gas-phase reaction La(OiPr)3 + NH3 → La(NH2)(OiPr)2 + iPrOH by r²SCAN-D4//PBE0-D3(BJ) (remark: not checked against measurements; the saddle lies below the separated products; the reactants first form a complex; the barrier from the reactants' complex may be much higher) → apparent enthalpy barrier of the single step at 298 K, relative to infinitely separated reactants -5.3 kJ/mol
H₂ interstitial in amorphous In-Ga oxide with a cation ratio of In:Ga = 1:5, void-adjacent site average by HISS + transition-state theory with r²SCAN prefactors (remark: a learned potential made the glass; not checked against measurements) → log10 rate constant (s⁻¹) for the lowest-barrier conversion of H₂ into one metal-bound H and a hydroxyl, q = 0, T = 100 °C -0.1, log10 rate constant (s⁻¹) for the lowest-barrier conversion of H₂ into one metal-bound H and a hydroxyl, q = 0, T = 250 °C 3.4, log10 rate constant (s⁻¹) for the lowest-barrier conversion of H₂ into one metal-bound H and a hydroxyl, q = 0, T = 400 °C 5.4
H₂F₃⁻-mediated Ge–Si bond scission in the SiGe model cluster GeH₂(SiH₃)-SiH₃ in water, 1 M etchant, +3 explicit H2O, direct reaction, no adduct formed by ωB97M-V/C-PCM//B3LYP-D4 (remark: this method missed its lab check) → Gibbs free energy of the reactant complex relative to the separated reactants at 25 °C 36.7 kJ/mol, G_rel of the TS (Ge–F formation + Ge–Si scission + 2 H transfers, 25 °C, zero at isolated reactants) 179.9 kJ/mol, G(product complex) − G(separated reactants) at 25 °C 27.5 kJ/mol
B-tantala, magnesium incorporated on the tantalum sublattice (Mg_Ta) by DFT-HSE06 (remark: the host's gap is unsure) → (+/0) level relative to the valence band maximum 1.39 eV, (+/0) level's depth below the conduction band minimum 3.37 eV